Simulation summary

Task: estimate the r²SCAN result for Sc2Ni2Pb (space group Cmmm) (remark: the crystal is unstable).
Answer: energy released on H2 uptake 1.39 eV per molecule